crystal, symmetry, case, method, remark, result, experimental value
Ge3Bi2Te6, Cm, "substitutional Al on the Ge site (site 2 of 3), 1 out of 9", rVV10, -, substitution energy E_sub -0.16 eV, -
Mo, -, "(001) film, about 8 Å thick, with Au for the outermost Mo", r²SCAN, -, computed band gap 0.00 eV, -
SnCuO2, P4mm, "2D form, 1-layer-thick film", r2SCAN+D3(BJ), -, E_f -0.83 eV per atom, -
3C-gallium monophosphide, -, -, PBEsol, -, computed width of the largest electronic gap close to E_F 1.519 eV; computed HOMO-LUMO gap 1.519 eV, "band gap 2.24 eV (sphalerite, 298 K)"
diamond cubic elemental silicon, -, -, LDA, -, B_0 97 GPa, bulk modulus 99.2 GPa
Sn2Ge7Si3, P3m1, "neutral Sn vacancy (next to 4 Ge), 36-atom cell", PBE, -, average outward movement of the atoms coordinating the defect site -0.486 Å; maximum host-atom displacement Δr_max 0.627 Å, -
KC (1 0 0) surface, Immm, slab thickness = 9.3 Å, PBEsol, -, γ_surf 0.30 J m-2, -
K4Na4O2ICl3, Amm2, -, LDA, doubtful, hole effective mass m_h* harmonically averaged over directions 1.634 mₑ, -